At the r2SCAN+rVV10 level, La<sub>3</sub>RhPt<sub>2</sub>In<sub>3</sub> (P31m) shows a density of electronic states g(E) within roughly 0.4 eV on either side of the Fermi level of 0.672 states/eV per atom.

At the HSEsol level, the (001) La<sub>3</sub>PSe<sub>2</sub> surface (Immm) (12.8 Å thick film) shows a density of electronic states g(E) within roughly 0.2 eV on either side of the Fermi level of 0.389 states/eV per atom.

At the r²SCAN level, a neutral La vacancy in La2Zn3GaGe4 (P-4m2) (30-atom cell) shows a density of electronic states g(E) within roughly 0.4 eV on either side of the Fermi level of 0.272 states/eV per atom.

According to PET-OMAD-S (machine-learned potential), In<sub>3</sub>GaAl<sub>2</sub>AsP<sub>5</sub> (Cm) has a polycrystalline shear modulus in the Voigt-Reuss-Hill approximation of 33.65 GPa, a VRH-averaged elastic modulus E of 87.00 GPa, a highest zone-center phonon frequency of the computed cell of 430.4 1/cm, an E<sub>mix</sub> (ref. In<sub>3</sub>GaAl<sub>2</sub>As<sub>6</sub> and In<sub>3</sub>GaAl<sub>2</sub>P<sub>6</sub>, both Cm) of 6.998 meV per atom, a Poisson's ratio (Voigt–Reuss–Hill average) of 0.293 and a Vickers hardness (empirical model) of 5.081 GPa.

According to GGA-PBEsol, the (010) ordered Tl<sub>2</sub>S<sub>0.5</sub>Se<sub>0.5</sub> surface (C2/m) (8.7 Å thick film) has an electron affinity of 3.6 eV.

At the r²SCAN level, the (11-20) surface of Ni2CuAl4 (R-3m) (8.1 Å film) shows a WF of 4.6 eV.

According to GGA-PBEsol, the (001) surface of Ti2ZnO (Cmcm) (4.1 Å film) has a WF of 3.5 eV.

At the PET-MAD-S 1.6 (machine-learned potential) level, Cu<sub>3</sub>AuInSb (R3m) shows a polycrystalline shear modulus in the Voigt-Reuss-Hill approximation of 15.70 GPa, a VRH-averaged elastic modulus E of 43.97 GPa, a highest zone-center phonon frequency of the computed cell of 234.2 1/cm, a Poisson's ratio (Voigt–Reuss–Hill average) of 0.400, a polycrystalline longitudinal sound velocity of 3.039 km s⁻¹ and a polycrystalline transverse sound velocity of 1.241 km s⁻¹.

According to r2SCAN+rVV10, Nb12Al5SiC6 (P-62m) (remark: doubtful: it includes the strain energy of another functional's geometry) has an E<sub>mix</sub> (ref. Nb<sub>2</sub>AlC and Nb<sub>2</sub>SiC, both P63/mmc) of 7.505 meV per atom.

At the r²SCAN level, the Sn<sub>Al</sub> defect in YScPt<sub>4</sub>Al<sub>2</sub> (P-6m2) (1 out of 8) shows a lattice parameter a of 4.305 Å, a c-axis length of 8.982 Å, an avg. dopant–NN distance (6 neighbors) of 2.684 Å and a volume change per atom of 1.229 %.

According to HSE, a (0001) film of Sc<sub>2</sub>Ni<sub>6</sub>Si (around 11 Å in thickness, indices relative to the ordered structure's axes, outermost Ni exchanged for Pt) has a density of electronic states g(E) within roughly 0.2 eV on either side of the Fermi level of 0.349 states/eV per atom.

At the r2SCANh level, Cu<sub>4</sub>Al<sub>2</sub>InGaO<sub>8</sub> (C2/m) shows a theoretical bandgap of 2.4 eV.

At the HSE level, the (100) surface of Ca2Cu3O5 (Cmmm) (3.8 Å film) shows a theoretical bandgap of 0.0 eV.

According to HSE, the (110) TiAuAl surface (I4mm) (10.4 Å thick film) has a density of electronic states g(E) within roughly 0.2 eV on either side of the Fermi level of 0.518 states/eV per atom.

At the HSE06+D3 level, a sheet of Ga4 S2 Se1 Te1 (Pm) (3 layers) shows a cleaving energy of 0.2 J m-2.

According to HSE, a (100) film of NbPd (about 9 Å thick (on the ordered crystal's own axes), with Ta for the outermost Nb) has a theoretical bandgap of 0.0 eV.

At the vdW-DF-cx level, the Co<sub>Pt</sub> defect in Mg<sub>5</sub>Rh<sub>2</sub>Pt (Pbam) (1 out of 4) shows a density of electronic states g(E) within roughly 0.4 eV on either side of the Fermi level of 0.428 states/eV per atom.

According to SCAN+rVV10, a neutral Lu vacancy in LuBiO4 (C2/c) (24-atom cell) has a total spin magnetic moment of the cell of 3 μB and a maximum site-projected spin moment of 0.702 μB.

According to GGA-PBEsol, Ta<sub>2</sub>RuSi<sub>2</sub> (C2/m) has a min. optical phonon freq. at Γ (imag. as negative) of 100.5 1/cm.

According to HSE12, Sr3PbCu2O6 (C2) (remark: doubtful: the cells may be in different spin or electronic states, so their differences needn't come from the stated change) has a theoretical bandgap of 2.8 eV.

According to HSE, a neutral V vacancy in K2BaMnV2O8 (P-3m1) (28-atom cell) (remark: doubtful: the result may have an error that comes from the set-up or the analysis) has a maximum site-projected spin moment of 2.700 μB.

According to GGA-PBEsol, the Sn<sub>Al</sub> defect (next to 8 Al and 4 W) in W<sub>2</sub>RuAl<sub>5</sub> (P4/mmm) (1 out of 20) has a density of electronic states g(E) within roughly 0.4 eV on either side of the Fermi level of 0.629 states/eV per atom.

At the r²SCAN level, the (110) Ti<sub>3</sub>Cu<sub>2</sub>Al<sub>4</sub> surface (C2/m) (11.2 Å thick film) shows a density of electronic states g(E) within roughly 0.2 eV on either side of the Fermi level of 0.683 states/eV per atom.

According to MS0, the (101) surface of MnGe2 (I4/mcm) (13.2 Å film) (remark: doubtful: it includes the strain energy of another functional's geometry) has a surface energy per unit area of 1.2 J m-2.

At the HISS level, the neutral V<sub>Rh</sub> defect (site 1 of 2) in Rh<sub>3</sub>Ni (I4/mmm) (supercell size: 32 atoms) (remark: doubtful) shows a total spin magnetic moment of the cell of 26.46 μB.

According to DFT-LDA, the (010) Si<sub>3</sub>Ge<sub>2</sub>Sn surface (Cm) (d<sub>slab</sub> = 6.0 Å, hydrogen termination) has a valence band maximum below the vacuum level of 4.7 eV.

According to r²SCAN, the neutral Al<sub>Ni</sub> defect (next to 6 Al and 4 Ni) in CaNi<sub>5</sub>Al<sub>7</sub> (Imm2) (26-atom host supercell, chemical potentials taken from the elemental phases) has a formation enthalpy of -0.3 eV.

According to HSE, the Y<sub>Sn</sub> defect in ilmenite cadmium metastannate (1 out of 8) has a theoretical largest energy gap near the Fermi level of 2.467 eV, a theoretical gap between the highest occupied and lowest unoccupied levels of 0.000 eV, a total spin magnetic moment of the cell of 1 μB and a maximum site-projected spin moment of 0.147 μB. Measurements on undoped CdSnO3 (ilmenite, R-3) find a band gap of 3.07 eV.

According to r²SCAN, a neutral W-on-V antisite (site 2 of 6) in V14WMo (Cmmm) (32-atom cell) has a density of electronic states g(E) within roughly 0.4 eV on either side of the Fermi level of 1.366 states/eV per atom.

According to HISS, a neutral Y interstitial in YPd3Au4 (C2/m) (32-atom cell) (remark: doubtful: a label or description may not fit the structure that was computed) has a density of electronic states g(E) within roughly 0.4 eV on either side of the Fermi level of 0.272 states/eV per atom.

According to r2SCAN+rVV10, SrNi4Ga2 (I4/mcm) has a density of electronic states g(E) within roughly 0.4 eV on either side of the Fermi level of 0.772 states/eV per atom.

At the vdW-DF3-opt2 level, the (100) surface of SrPdAgSi2 (I-4m2) (4.3 Å film) shows a density of electronic states g(E) within roughly 0.2 eV on either side of the Fermi level of 0.450 states/eV per atom.